Calculated properties

Calculations on a nanosheet of 3R-MoS2 (1 monolayer) with PBE+D3(BJ) yield a calculated direct band gap of 1.787 eV. Calculations on a neutral Al interstitial in ScAlN2 (space group P3m1) (48-atom cell) with PBE yield a total spin magnetic moment of the cell of 0.995 μB and a max. atomic spin moment m_s of 0.126 μB.